rhombohedral RuTlF6 [R-3m] | DFT-LDA (remark: doubtful: it includes the strain energy of another functional's geometry) | formation energy: -2.1 eV per atom
triclinic Al3GaS2Se4 [P1] | PET-MAD-S 1.6 (machine-learned potential) | formation energy: -1.0 eV per atom
monoclinic Zr2Sn3S7Se3 [Cm], two-dimensional crystal, 1 layer | MACE-MPA-0+D3(BJ) (machine-learned potential) | formation energy: -0.8 eV per atom
monoclinic Pd5Au2Zn2 [C2/m] | r2SCAN meta-GGA | formation energy: -0.3 eV per atom
orthorhombic RhNi3Si2 [Pmc21] | HSE06 hybrid DFT (remark: doubtful: it includes the strain energy of another functional's geometry) | formation energy: -0.7 eV per atom
corundum-type Ti2O3 [R-3c] | HSE06 hybrid DFT (remark: doubtful: it includes the strain energy of another functional's geometry) | formation energy: -3.1 eV per atom; vs experimental value: formation enthalpy -1520.9 kJ/mol (β, 298 K)
benitoite-type BaSi4O9 | DFT (PBEsol) | formation energy: -2.9 eV per atom
Nb5Se2 [I4/mmm] | rVV10 | formation energy: -0.4 eV per atom